1. Rb2MoOBr5 (I4mm, No. 107): LDA (remark: doubtful: it includes the strain energy of another functional's geometry) energy of formation -1.58 eV per atom
2. Ta3MoN2 (P3m1, No. 156): PBEsol energy of formation -0.75 eV per atom
3. IrAg2Co3 (P2/m, No. 10): r2SCAN energy of formation 0.33 eV per atom
4. PtGe2 (Fm-3m): r2SCAN energy of formation -0.27 eV per atom
5. KZnSH (R-3m, No. 166): PBEsol energy of formation -0.68 eV per atom
6. HgTe (P42/mnm): HSE06 energy of formation -0.24 eV per atom [measured: HgTe (F-43m): formation enthalpy = -7.6 kcal/mol, or -0.165 eV/atom (298 K)]
7. BaScPd2Ga2 (P-3m1, No. 164): HSE06 energy of formation -0.86 eV per atom
8. In2Ga4PAs5 (P3m1, No. 156): SevenNet-l3i5+D3(BJ) (machine-learned potential) energy of formation -0.25 eV per atom
9. ordered Hg0.25Cd0.75Se (P-43m, No. 215): HSE06 energy of formation -0.65 eV per atom
10. Rh3Mg2In (P4/mmm, No. 123): PBEsol energy of formation -0.44 eV per atom
11. LuNi2Si2 (I4/mmm, No. 139): PBEsol energy of formation -0.89 eV per atom
12. Pd5Mn (Cmmm, No. 65): LDA (remark: doubtful: it includes the strain energy of another functional's geometry) energy of formation -0.05 eV per atom